Calculated properties

At the DFT (PBEsol) level, sulfur incorporated on the oxygen sublattice (S_O) in rhombohedral Li8O6Ta (space group R-3, #148) (dopant: S, 16.7%) shows a density of electronic states g(E) within roughly 0.4 eV on either side of the Fermi level of 0.310 states/eV per atom.
According to HSE06 hybrid DFT, tetragonal Al2Co3Ni (space group P4/mmm, #123) (remark: doubtful) has a mean atomic volume of 12.0 Å³ per atom.
At the DFT (PBEsol) level, an atomically thin sheet of GeTe shows a calculated max. energy gap near E_F of 0.510 eV and a calculated E_LUMO − E_HOMO of 0.510 eV.
According to PET-OMat-S (machine-learned potential), the (110) tetragonal CaMoO4 surface (space group I4_1/amd, #141) (5.2 Å thick film) has a surface energy of 0.44 J/m^2.
At the r2SCAN meta-GGA level, magnesium incorporated on the scandium sublattice (Mg_Sc) (site 1 of 3) in tetragonal IrSc5Zn4 (space group P4/mmm, #123) (site fraction 1/20) shows an a-axis lattice constant of 3.290 Å, a cell length c of 16.61 Å, a mean distance between the dopant and its 8 nearest neighbours of 2.809 Å and a change in cell volume per atom of -0.485 %.
According to r²SCAN+rVV10, iron incorporated on the vanadium sublattice (Fe_V) (6-fold site) in rhombohedral Ni6V7 (space group R-3m, #166) (site fraction 1/28) has a density of electronic states g(E) within roughly 0.4 eV on either side of the Fermi level of 1.155 states/eV per atom.
At the r2SCAN meta-GGA level, Mg5Ag4Cu (space group P4/mmm) shows an a-axis lattice constant of 3.276 Å and a cell length c of 16.28 Å.
According to SOGGA, cubic CrIrSiV (space group F-43m, #216) has a B_0 of 284 GPa.
At the DFT (PBEsol) level, a (100) slab of Au4Cu5Zn (around 13 Å in thickness, indices relative to the ordered structure's axes, outermost Au exchanged for Pt) shows a work function φ of 5.03 eV.
At the r²SCAN+SOC level, Sn substituting for Mg (12-fold site) in Mg2Si (space group Pnma) (1 in 16) (remark: doubtful: it includes the strain energy of another functional's geometry) shows an energy of substitution of 1.00 eV.
According to vdW-DF2, lead incorporated on the bismuth sublattice (Pb_Bi) in monoclinic AsBi2In2Sr2 (space group C2/m, #12) (site fraction 1/8) has a density of electronic states g(E) within roughly 0.4 eV on either side of the Fermi level of 0.345 states/eV per atom.
At the SevenNet-l3i5 (machine-learned potential) level, rhombohedral Co2Rh3Ru3 (space group R-3m, #166) shows an elastic modulus C44 of 83.85 GPa, a Poisson's ratio ν_H in the Hill approximation of 0.337, a v_L (polycrystal) of 5.800 km/s, an aggregate shear-wave velocity V_S of 2.878 km/s and a θ_D from the mean sound velocity of 403.8 K.
According to DFT (PBEsol), HfCo6Zn5 (space group Cmmm) has a density of electronic states g(E) within roughly 0.4 eV on either side of the Fermi level of 1.197 states/eV per atom, a Voigt–Reuss–Hill shear modulus of 79.23 GPa, a Young's modulus (Voigt–Reuss–Hill average) of 208.2 GPa, a Poisson's ratio ν_H in the Hill approximation of 0.314, a v_L (polycrystal) of 5.393 km/s and an aggregate shear-wave velocity V_S of 2.810 km/s.
At the HSE06 hybrid DFT level, molybdenum incorporated on the tungsten sublattice (Mo_W) in orthorhombic Nb2Si4TiW (space group Pmm2, #25) (site fraction 1/4) shows a density of electronic states g(E) within roughly 0.4 eV on either side of the Fermi level of 0.363 states/eV per atom.
According to HSE06 hybrid DFT, selenium incorporated on the sulfur sublattice (Se_S) (site 1 of 2) in monoclinic Ca5S6Sr (space group C2/m, #12) (site fraction 1/18) has an energy of substitution of 0.30 eV.
According to r2SCAN meta-GGA, a neutral boron interstitial (B_i) in orthorhombic Ag9Cu (space group Pmmm, #47) (40-atom simulation cell) has a maximum atomic displacement in the host lattice of 0.240 Å.